DFT results

| compound | case | method | remark | result |
|---|---|---|---|---|
| YRh2(111) grown on tellurium dioxide (100) | - | r²SCAN+rVV10 | this method failed a lab check: work of separation | ideal work of separation (W_sep) 3.95 J/m² |
| platinum contact on GaAs, Pt(001)/GaAs(001), with carbon on the arsenic site at the interface | 1.56 x 10^14 cm^-2 | HSE06 | a coarse k-mesh; an idealized interface; the same calculation in r2SCAN failed its lab check on Si and Ge | n-SBH shift relative to the undoped interface 0.17 eV |
| I4/mmm Ba4Sb2O(001) on R-3c LaAlO3(01-12) | - | r²SCAN+rVV10 | - | d_min (film–substrate) 2.40 Å |
| La3In on CdTe(001) | - | r²SCAN with HSE06 band edges | this method failed its lab check | electron barrier height -0.29 eV; hole barrier height 1.53 eV |